DFT results

| compound | symmetry | system | functional | remark | electron affinity [eV] |
|---|---|---|---|---|---|
| GaAl₂As₃(110) surface | Cmc2₁ | 12.0 Å thick film | PBEsol | - | 3.93 |
| Ge₂O₃ | - | two-dimensional crystal | revTPSS | - | 2.10 |
| HgBiAs | R3m | (11-20) surface, 6.0 Å film | r2SCAN | - | 4.29 |
| Sr₂NF (strontium nitride fluoride) | Fd3̄m | (001) face, 7.9 Å thick film | HSE06 | - | 1.32 |
| orthorhombic calcium titanate(001) surface | Pnma | 8.0 Å thick film | PBEsol | - | 3.90 |
| Sr₂Ag₂ZrS₅(010) surface | C2/m | 3.9 Å thick film | HISS | - | 2.53 |
| AcAt3 | P63/m | (0001) surface, 9.8 Å film | r2SCAN | - | 2.71 |
| UB₂O₆ (uranyl metaborate) | C2 | two-dimensional crystal, 2-layer-thick film | r²SCAN+D4 | - | 5.43 |
| Cs2SrZn2S4 | C2/m | (010) surface, 6.1 Å film | HISS | - | 2.33 |
| LiCrGe2O6 | C2/c | (001) surface, 5.1 Å film | HSE06 | - | 4.18 |
| KClF₆(112̄0) surface | R3̄ | 3.7 Å thick film | TASK | - | 5.00 |
| Zr₃SSe₅ | P31m | two-dimensional crystal, 2-layer-thick film | HSE06+D3 | - | 5.07 |
| Sr₂CN₂F₂(112̄0) surface | P3̄m1 | 10.0 Å thick film | LDA | - | 1.51 |
| BeTlBr₃(001) surface | C2/m | 10.8 Å thick film | HSE06 | - | 2.59 |
| CsRbO(112̄0) surface | R3m | 10.3 Å thick film | PBEsol | - | 1.57 |
| Y₂OBr₂ | C2/m | two-dimensional crystal, 2-layer-thick film | OFR2 | - | 4.14 |
| CaAl₂Te₄(100) surface | P4/nbm | 12.0 Å thick film | HSE03 | - | 3.78 |
| RbAuSeS₂(001) surface | C2/c | 13.7 Å thick film | r²SCAN+D4 | - | 3.12 |
| Ca₂In₂S₅ | P3̄m1 | two-dimensional crystal, layer count 1 | rVV10 | - | 5.03 |
| ScInS₃ | Cmc2₁ | two-dimensional crystal, 2-layer-thick film | HSE06+D3 | - | 4.11 |
| Li₃TaO₄ (lithium orthotantalate) | C2/m | (010) face, 6.1 Å thick film | HSE06 | - | 1.77 |
| AcLaS₄(010) surface | Cm | 10.3 Å thick film | PBEsol | - | 2.91 |
| Ga₂SeS | R3m | two-dimensional crystal, 3-layer-thick film | r²SCAN+D3(BJ) | doubtful | 3.57 |
| Si2Se | - | neutral Si-on-Se antisite in a sheet, 24-atom cell | PBEsol | - | 4.69 |
| Bi₂Sb₂STe₅ | - | two-dimensional crystal | HSE06@PBE | - | 4.28 |
| Cd2ZnS2Te | P3m1 | (11-20) surface, 4.1 Å film | r2SCAN | - | 3.42 |
| Mg2Cd2S3Te | R3m | (11-20) surface, 6.3 Å film | HSE06 | - | 3.42 |
| TlMnVCl₆(112̄0) surface | P312 | 9.5 Å thick film | r2SCAN | - | 5.61 |
| La₂RuAlO₆(112̄0) surface | R3̄ | 11.1 Å thick film | HSE06 | - | 3.42 |
| RhTeBr | P2₁/m | two-dimensional crystal, layer count 1 | r²SCAN+D3(BJ) | - | 5.51 |
| Mn₂GeO₄ (manganese orthogermanate) | - | (010)-oriented slab, with a thickness of about 14 Å | HSE06 | not the ground state; doubtful | 3.40 |
| TiGeTe4 | Cmc21 | sheet, 2 layers | r²SCAN+rVV10+SOC | - | 4.20 |